Simulation summary

[LAK on r2SCAN geometries] amorphous oxide with a metal composition of In:Ga:Zn = 1:3:2, O atom (bonded to 2 Ga and 1 Zn; 2.95 Å from the defect) at an O vacancy (charge +2; the missing O was bonded to 1 In, 1 Ga and 1 Zn; nearest metals In at 2.2 Å, Ga at 2.5 Å, Zn at 2.7 Å, Zn at 3.0 Å and Ga at 3.8 Å) (remark: such values missed their lab check; a learned potential made the glass; includes a lasting rearrangement of the glass): ¹⁷O quadrupolar coupling constant C_Q = 4.88 MHz
[HSE06] wurtzite gallium nitride, Au_{Ga}, defect charge +1, spin magnetic moment 3 μB (remark: from a small supercell, whose images affect the defect strongly): on-site spring constant k_min of gold in the most compliant direction = 8.8 eV/Å², middle eigenvalue of the on-site force-constant matrix of Au = 8.8 eV/Å², on-site force constant of Au along the stiffest direction = 9.2 eV/Å²
[ωB97M-V/SMD//B3LYP-D4] breaking of the Si-O bond in a cluster model of SiO2, SiF3-OSi(OSiH3)3, on reaction with HF2⁻ in the aqueous phase, extra explicit waters: 3, etchant: 1 M, mechanism: associative (remark: this method missed its lab check; rough, as its top isn't a saddle): gas-phase electronic energy component of the Gibbs free energy of activation at 25 °C = -68.1 kJ/mol, implicit solvation contribution to the free energy barrier at 25 °C = 30.1 kJ/mol, ΔZPE‡ at 25 °C = 6.0 kJ/mol, thermal enthalpy contribution to the Gibbs free energy of activation at 25 °C = 0.6 kJ/mol, entropic contribution (−TΔS‡) to the Gibbs free energy of activation at 25 °C = 55.5 kJ/mol
[HSE06] zinc-blende gallium arsenide, C_{i}, charge +1, spin 1/2, about C2v symmetry, nucleus: Ga with 4 As at 2.44 to 2.45 Å, 7.33 Å from the atom with the most spin, mean of 4 alike: net unpaired spin inside the atomic Voronoi polyhedron = 0.003 electrons, site-projected net spin of p character (PAW sphere) = 0.001 electrons
[rev-vdW-DF2] splitting of chemisorbed CH2CHCHC into adsorbed CHCHCHC and a hydrogen adatom on Si-terminated Mo3Si(110): C-H bond length in the transition state (breaking bond) = 1.69 Å, transition-state imaginary-mode wavenumber with immobile slab atoms, sign dropped = 825 cm-1, total net Bader charge of the adsorbed species in the TS geometry = -2.22 e, E_ZPE(TS) − E_ZPE(IS) = -0.14 eV
[LC-ωPBE-D3(BJ)/SMD//B3LYP-D4] the aqueous oxidation of the Si-As bond of SiH2(OH)-AsH2 (a cluster model of arsenic-doped silicon) by H2O2, 3 further explicit waters, etchant at 1 mol/L, multistep oxidation (remark: this method missed its lab check): ΔGRC relative to isolated reactants (T = 25 °C) = 22.2 kJ/mol, ΔGIM relative to the sum of the isolated reactants (adduct intermediate, T = 25 °C) = 72.6 kJ/mol, Gibbs energy of the second transition state relative to the separated reactants (As-O forms, Si-As breaks, O-O breaks and 2 H transfers, 25 °C) = 113.9 kJ/mol, relative Gibbs energy of the post-reaction complex (25 °C, separated reactants as zero) = -361.5 kJ/mol
[HSE06 on r2SCAN geometries] amorphous oxide with a metal composition of In:Ga:Zn = 2:1:2, O atom (bonded to 3 In and 1 Zn; 3.12 Å from the defect) at interstitial H (charge -1; as a hydroxyl; nearest metals In at 2.6 Å, In at 2.6 Å, Zn at 2.7 Å, Zn at 2.8 Å and Zn at 3.0 Å) (remark: such values missed their lab check; a learned potential made the glass; it may ionize in a larger cell; metals trap two of the electrons, and in HSE06 such forms are almost never as stable as charge +1; includes a lasting rearrangement of the glass): ¹⁷O quadrupolar coupling constant C_Q = 3.42 MHz
[ωB97X-D3(BJ) (ωB97X-V for some structures)] gas-phase reaction RuO4 + Si(NH2)(OSiH3)3 → RuO3(OSi(OSiH3)3)(NH2), second reactant: a molecular model of an amino group on oxide; surface modeled: silicon oxynitride: S(TS) − ΣS(isolated starting reactants) at 298 K and 1 bar for step 2 of 2 on the singlet path = -203.4 J/(mol K), zero-point energy contribution to the transition-state enthalpy relative to the separated reactants (singlet pathway, step 2 of 2) = 7.0 kJ/mol
[rev-vdW-DF2] reaction Al(dmap)(CH3)* → Al(CH3)* + dmap* on Cu(111), dmap: 1-dimethylamino-2-propoxide (remark: this method missed its lab check; the saddle has no imaginary mode on a rigid slab; DFT didn't follow the whole path): activation energy from the adsorbed reactant = 1.53 eV
[r2SCAN+rVV10] M-phase (P21/c) ZrO2 (011) film with 8 layers of metal ions and vacuum on both sides, each surface carrying 3 added HCl per 38 Å² (remark: not checked against measurements): average bond length in cation layer 1 from the surface (averaged over both surfaces) = 2.241 Å, average bond length in cation layer 2 from the surface (averaged over both surfaces) = 2.156 Å, average bond length in cation layer 3 from the surface (averaged over both surfaces) = 2.140 Å, average bond length in cation layer 4 from the surface (averaged over both surfaces) = 2.138 Å
[CCSD(T)//ωB97X-D3(BJ)] gas-phase dissociative ionization e⁻ + AlBr3(SMe2) → AlBr2(SMe2)⁺ + Br + 2 e⁻ (remark: not checked against measurements): thermochemical reaction threshold ΔE(0 K) = 10.43 eV
[r2SCAN+rVV10] O vacancy near the interface of SiO2 on relaxed Si0.25Ge0.75(001), 0.1 Å into the Si0.25Ge0.75 from interface 1, total charge 0, reaction: Si-Si + H2O → Si-OH + H-Si (remark: one path at one site in one model; not checked against measurements): relative energy of the initial state (zero: separated neutral site and H2O gas molecule) = -0.32 eV, ETS − E(site⁰) − E(H2O, gas) = 1.75 eV, energy of the reaction-path end point relative to the neutral site and H2O at infinite separation = -0.03 eV